Calculated properties

formula & symmetry & system & functional & remark & result \\
\hline
RhCo2 & P4/nmm & - & SevenNet-l3i5 (machine-learned potential) & - & lowest optical phonon at the zone centre (negative if imaginary) 109.5 cm⁻¹ \\
ordered Zr₀.₅Ti₀.₅Te₂ & P2/m, no. 10 & sodium on the titanium site (Na(Ti)), substitution level 1/4 & PET-OMAD-S (machine-learned potential) & doubtful: it includes the strain energy of another functional's geometry & substitution energy 2.04 eV \\
ordered Cd₀.₆₂₅Zn₀.₃₇₅Se & Cm, no. 8 & neutral cadmium-on-zinc antisite defect (Cd(Zn)) (site 1 of 3), 32-atom simulation cell & DFT-HSE06 & - & theoretical widest gap near the Fermi level 1.705 eV; theoretical gap between filled and empty levels 1.705 eV \\
Zn₂Ni₂Ge & - & (101̄0)-oriented slab, film thickness ~14 Å, plane indexed on the ordered lattice, Co replacing the outermost Ni atoms & DFT-PBEsol & - & work function 4.45 eV \\
PdIrNb₂Si₂ & Pmc2₁, no. 26 & (010)-oriented surface, film thickness 7.3 Å & r2SCAN+D3(BJ)-ATM & - & density of states within about 0.2 eV of the Fermi level 0.705 states/eV per atom \\
AgF₂ & I4/mcm, no. 140 & (100)-oriented surface, film thickness 8.3 Å & r2SCAN+rVV10 & - & ionization energy 7.53 eV \\
Pb3SnSeTe3 & Pmm2 & - & DFT-r2SCAN & - & lattice constant a 4.513 Å; lattice constant b 6.432 Å; lattice constant c 9.213 Å \\
Ba2SrZn2Ga2 & R-3m & (11-20) surface, 6.7 Å film & DFT-HSE06 & - & density of states within about 0.2 eV of the Fermi level 0.603 states/eV per atom \\
ScPt3Ga3 & R-3 & neutral Sc vacancy, 28-atom cell, from the pure elements & DFT-HSE06 & doubtful: it includes the strain energy of another functional's geometry & formation energy 3.35 eV \\
ordered Ga₀.₂₅Al₀.₇₅P₀.₅As₀.₅ & P4̄m2, no. 115 & neutral aluminum-on-arsenic antisite defect (Al(As)), 32-atom supercell, referenced to the pure elements & PBEsol+D3(BJ) & doubtful: it includes the strain energy of another functional's geometry & formation energy 3.71 eV \\
Ti2CN & P3m1 & Sn substituting for Ti (site 1 of 6), 1 in 24 & r2SCAN+SOC & doubtful: it includes the strain energy of another functional's geometry & substitution energy 6.66 eV \\
TaLi₇O₆ & R3, no. 146 & arsenic on the lithium site (As(Li)) (site 1 of 3), substitution level 1/14 & optB88-vdW & doubtful: it includes the strain energy of another functional's geometry & substitution energy 5.92 eV \\